r2SCAN predicts that a copper dopant on a hafnium site (Cu_Hf) in baddeleyite-type HfO₂ (in the q = -3 charge state) has an O QTAIM charge (single atom, 2.0 Å from the defect centre, lower-valued of 2 site types there) of -1.32 e, a mean Bader charge on the 2 O atoms in the higher-valued of 2 groups at 2.0 Å from the defect centre of -1.25 e, an atoms-in-molecules (AIM) charge of one oxygen atom 2.5 Å from the defect's center of -1.33 e, an atoms-in-molecules (AIM) charge of one oxygen atom 2.8 Å from the defect's center of -1.24 e, an atoms-in-molecules (AIM) charge of one oxygen atom 2.9 Å from the defect's center of -1.30 e and an atoms-in-molecules (AIM) charge of one hafnium atom 3.0 Å from the defect's center of 2.63 e.
r2SCAN predicts that a vanadium dopant on a silicon site in α-quartz SiO₂ in P3₂21 (charge +1, atom: O with 1 Si at 1.68 Å and 1 V at 1.70 Å, 1.7 Å from the defect) has a net Bader charge on O in the ground state of -1.19 e and a Bader charge difference Δq of O (defective minus pristine crystal) of 0.43 e.
r2SCAN on r2SCAN+rVV10 geometries predicts that a surface O atom (bonded to H and Al, and to Hf of the adsorbate; 0.5 Å below the adsorbate-free surface's top heavy atom) beside reacted Hf(NEtMe)4 (turned into C12H33HfN4 (with H from the slab, on O)) on OH-terminated amorphous Al₂O₃ (7.2 OH nm⁻²) (areal coverage of 0.45 per square nanometer) (remark: one small patch, and a learned potential made the glass; the surface is metastable, as it has a lower form; other products may be lower) has a net Bader charge of the oxygen atom in the ground state of -1.39 e and a Bader atomic charge q(O) in the core-hole final state, hole charge counted of -0.87 e.